* SnPt5Si (P4/mmm), (001) surface plane, terminated by a half-occupied layer of PtSn over 2 Pt: r2SCAN specific surface energy 1.73 J/m^2
* PuKBr4 (C2/m): HSE06 computed 1L band gap 3.10 eV
* BiGd2O2 (I4/mmm), (101) surface plane, terminated by Gd over O: r2SCAN site-projected magnetic moment of the outermost Gd atoms 6.78 Bohr magnetons
* PtP2S6 (C2), H in an interstitial position (H(i)): r2SCAN+rVV10 with HSE06 band edges (0/+) thermodynamic transition level above the valence band edge 1.42 eV, (0/+) thermodynamic transition level below the conduction band edge 0.49 eV, (−/0) thermodynamic transition level above the valence band edge 1.67 eV, (−/0) thermodynamic transition level below the conduction band edge 0.24 eV
* cadmium sulfide (CdS) (P6_3mc), Li substitutional on Cd (LiCd), 2b site (1/3, 2/3, 0.83): HSE06 (−/+) thermodynamic transition level above the valence band edge 0.39 eV, (−/+) thermodynamic transition level below the conduction band edge 1.78 eV
* macedonite (lead titanate), Ti-on-Pb antisite defect (TiPb): DD-RSH-CAM (remark: further charges may be stable) emission FWHM at 300 K for electron capture in charge state +2 0.72 eV
* ordered Hg0.5Cd0.5S (Pna2_1), missing S atom (VS), position 4a, x/a = 0.08, y/b = 0.62, z/c = 0.63: DD-RSH-CAM (remark: further charges may be stable) (0/2+) thermodynamic transition level above the valence band edge 1.18 eV, (0/2+) thermodynamic transition level below the conduction band edge 0.52 eV
* Ga3Pd2La (P6/mmm), (10-10) surface plane, terminated by LaGa over Pd: r2SCAN work function 3.21 eV
* AgPd2 (I4/mmm), (101) surface plane, terminated by Pd over Ag: r2SCAN work function 4.75 eV
* YV0.75Cr0.25O3 (Pnma), random alloy: HSE06 computed band gap Eg 2.48 eV
* Cd3BeTe4 (I-42m), Li on Be's site, in the growth that favours it most: r2SCAN+rVV10 with HSE06 band edges formation energy at the VBM for charge state 0 0.94 eV, formation energy at the VBM for charge state -1 1.06 eV
* TaNbO4 (C2/m): r2SCAN computed band gap Eg 0.28 eV